Calculated properties

Compound, Space group, System, Functional, Remark, Result
ceria (CeO2), Fm-3m, "Ce vacancy, in the growth that favours it most", r²SCAN with HSE06 band edges, -, formation energy in the +4 charge state with the Fermi level at the valence band maximum 2.26 eV; formation energy in the +3 charge state with the Fermi level at the valence band maximum 3.12 eV; formation energy in the +2 charge state with the Fermi level at the valence band maximum 4.54 eV; formation energy in the +1 charge state with the Fermi level at the valence band maximum 5.61 eV; formation energy in the 0 charge state with the Fermi level at the valence band maximum 6.89 eV; formation energy in the -1 charge state with the Fermi level at the valence band maximum 8.29 eV
chalcopyrite CuAlSe2, I-42d, "interstitial Se, in the growth that favours it most", r²SCAN with HSE06 band edges, -, formation energy in the +2 charge state with the Fermi level at the valence band maximum 2.29 eV; formation energy in the +1 charge state with the Fermi level at the valence band maximum 2.61 eV; formation energy in the 0 charge state with the Fermi level at the valence band maximum 2.36 eV; formation energy in the -1 charge state with the Fermi level at the valence band maximum 4.50 eV; formation energy in the -2 charge state with the Fermi level at the valence band maximum 6.44 eV
half-Heusler CoHfSb, -, "nitrogen substitutional on antimony, defect formation energy minimized over growth conditions", r²SCAN with HSE06 band edges, further charges may be stable, formation energy in the -3 charge state with the Fermi level at the valence band maximum 8.72 eV; formation energy in the -4 charge state with the Fermi level at the valence band maximum 9.83 eV
BaP8, P-1, "O on P's site, site 2i at 0.1 0.38 0.67, in the growth that favours it most", r²SCAN with HSE06 band edges, -, formation energy in the +1 charge state with the Fermi level at the valence band maximum 1.66 eV; formation energy in the 0 charge state with the Fermi level at the valence band maximum 2.52 eV; formation energy in the -1 charge state with the Fermi level at the valence band maximum 2.60 eV
monoclinic hafnium dioxide, P2_1/c, "interstitial sodium, defect formation energy minimized over growth conditions", r²SCAN with HSE06 band edges, further charges may be stable, formation energy in the +1 charge state with the Fermi level at the valence band maximum -1.74 eV
WAcTmO6, P312, "interstitial hydrogen, defect formation energy minimized over growth conditions", r²SCAN with HSE06 band edges, -, formation energy in the +1 charge state with the Fermi level at the valence band maximum -2.58 eV; formation energy in the 0 charge state with the Fermi level at the valence band maximum 1.00 eV; formation energy in the -1 charge state with the Fermi level at the valence band maximum 5.35 eV
Ruddlesden-Popper Al2La2SrO7, -, "magnesium substitutional on aluminum, defect formation energy minimized over growth conditions", r²SCAN with HSE06 band edges, further charges may be stable, formation energy in the +1 charge state with the Fermi level at the valence band maximum 1.69 eV; formation energy in the 0 charge state with the Fermi level at the valence band maximum 1.00 eV; formation energy in the -1 charge state with the Fermi level at the valence band maximum 1.90 eV
MgZn3Se4, P-43m, "Li on Zn's site, in the growth that favours it most", r²SCAN with HSE06 band edges, further charges may be stable, formation energy in the +1 charge state with the Fermi level at the valence band maximum 1.22 eV; formation energy in the 0 charge state with the Fermi level at the valence band maximum 0.99 eV; formation energy in the -1 charge state with the Fermi level at the valence band maximum 1.39 eV